Computed values

According to optB86b-vdW, TaSi₄C₃Ge₂ in P3m1 (remark: doubtful: it includes the strain energy of another functional's geometry) has a formation energy of 0.1 eV atom⁻¹.

At the PBE+U level, FeZnSi₂O₆ in C2/c shows a largest local magnetic moment (spin contribution) of 3.760 Bohr magnetons.

At the MEAM (force field) level, MnCo in P4/mmm (-2% biaxial strain in the (110) plane) shows a volume per atom of 11 Å³ per atom.

At the rSCAN level, Ti₂PdAu in Pmm2 shows a density of states N(E) averaged over approximately EF ± 0.2 eV of 0.942 states/eV per atom and an average electron speed at the Fermi level of 3.009 10⁵ m/s.